TiOsP (titanium osmium phosphide) in P-62m, hexagonal, r2SCAN structure
functional: r²SCAN
specific Sharvin conductance, (0001) plane: 0.736 ×10¹⁵ S/m²
specific Sharvin conductance, (10-10) plane: 0.326 ×10¹⁵ S/m²
specific Sharvin conductance, (11-20) plane: 0.321 ×10¹⁵ S/m²
specific Sharvin conductance, (10-11) plane: 0.638 ×10¹⁵ S/m²

Ti-Sn compound Ti2Sn3 in Cmce, orthorhombic, r2SCAN structure, axes a < c < b
functional: LAK
specific Sharvin conductance, (111) plane: 0.237 ×10¹⁵ S/m²

D023 Al3Zr in I4/mmm, tetragonal, D023 structure
functional: TASK
remark: not checked against measurements
specific Sharvin conductance, (001) plane: 0.293 ×10¹⁵ S/m²
specific Sharvin conductance, (100) plane: 0.422 ×10¹⁵ S/m²
specific Sharvin conductance, (110) plane: 0.421 ×10¹⁵ S/m²
specific Sharvin conductance, (101) plane: 0.420 ×10¹⁵ S/m²
specific Sharvin conductance, (111) plane: 0.418 ×10¹⁵ S/m²
⟨G/A⟩ in the ballistic limit, averaged over all plane normals: 0.384 ×10¹⁵ S/m²

Lu-Ni-Ga compound Lu4NiGa12 in Im-3m, cubic, r2SCAN structure
functional: r2SCAN+SOC
specific Sharvin conductance, (001) plane: 0.216 ×10¹⁵ S/m²
specific Sharvin conductance, (110) plane: 0.218 ×10¹⁵ S/m²
specific Sharvin conductance, (111) plane: 0.223 ×10¹⁵ S/m²

beta-CuSe, r2SCAN structure, axes a < b < c
functional: HSE06
specific Sharvin conductance, (001) plane: 0.127 ×10¹⁵ S/m²
specific Sharvin conductance, (100) plane: 0.400 ×10¹⁵ S/m²
specific Sharvin conductance, (010) plane: 0.365 ×10¹⁵ S/m²
specific Sharvin conductance, (110) plane: 0.384 ×10¹⁵ S/m²
specific Sharvin conductance, (101) plane: 0.392 ×10¹⁵ S/m²
specific Sharvin conductance, (011) plane: 0.340 ×10¹⁵ S/m²

alpha-ThSi2-type LaSi2, r2SCAN structure
functional: r2SCAN+SOC
specific Sharvin conductance, (001) plane: 0.495 ×10¹⁵ S/m²
specific Sharvin conductance, (100) plane: 0.532 ×10¹⁵ S/m²
specific Sharvin conductance, (110) plane: 0.538 ×10¹⁵ S/m²
specific Sharvin conductance, (101) plane: 0.521 ×10¹⁵ S/m²
specific Sharvin conductance, (111) plane: 0.537 ×10¹⁵ S/m²

cubic Laves phase ZrW2, r2SCAN structure
functional: LAK
specific Sharvin conductance, (001) plane: 0.421 ×10¹⁵ S/m²
specific Sharvin conductance, (110) plane: 0.432 ×10¹⁵ S/m²
specific Sharvin conductance, (111) plane: 0.434 ×10¹⁵ S/m²

Lu-Ru compound LuRu in Pm-3m, cubic, r2SCAN structure
functional: HSE06
specific Sharvin conductance, (001) plane: 0.888 ×10¹⁵ S/m²
specific Sharvin conductance, (110) plane: 0.998 ×10¹⁵ S/m²
specific Sharvin conductance, (111) plane: 1.02 ×10¹⁵ S/m²

Au-Ti-Al compound Au2TiAl in Fm-3m, cubic, r2SCAN structure
functional: r²SCAN
remark: the lattice has imaginary phonons at 295 K in one or more functionals
specific Sharvin conductance, (001) plane: 0.536 ×10¹⁵ S/m²
specific Sharvin conductance, (110) plane: 0.554 ×10¹⁵ S/m²
specific Sharvin conductance, (111) plane: 0.590 ×10¹⁵ S/m²

YAu2Si2 (yttrium gold silicide) in I4/mmm, tetragonal
functional: r²SCAN
remark: not checked against measurements
specific Sharvin conductance, (001) plane: 0.439 ×10¹⁵ S/m²
specific Sharvin conductance, (100) plane: 0.421 ×10¹⁵ S/m²
specific Sharvin conductance, (110) plane: 0.414 ×10¹⁵ S/m²
specific Sharvin conductance, (101) plane: 0.433 ×10¹⁵ S/m²
specific Sharvin conductance, (111) plane: 0.420 ×10¹⁵ S/m²
⟨G/A⟩ in the ballistic limit, averaged over all plane normals: 0.436 ×10¹⁵ S/m²

Rh3Pb2S2 in R-3m, r2SCAN structure
functional: PBEsol
specific Sharvin conductance, (0001) plane: 0.344 ×10¹⁵ S/m²
specific Sharvin conductance, (10-10) plane: 0.358 ×10¹⁵ S/m²
specific Sharvin conductance, (11-20) plane: 0.354 ×10¹⁵ S/m²
specific Sharvin conductance, (10-11) plane: 0.360 ×10¹⁵ S/m²

Ba-Pt-In compound BaPtIn2 in Cmcm, orthorhombic, r2SCAN structure, axes a < c < b
functional: PBEsol
specific Sharvin conductance, (001) plane: 0.374 ×10¹⁵ S/m²
specific Sharvin conductance, (100) plane: 0.360 ×10¹⁵ S/m²
specific Sharvin conductance, (010) plane: 0.329 ×10¹⁵ S/m²
specific Sharvin conductance, (110) plane: 0.353 ×10¹⁵ S/m²
specific Sharvin conductance, (101) plane: 0.355 ×10¹⁵ S/m²
specific Sharvin conductance, (011) plane: 0.379 ×10¹⁵ S/m²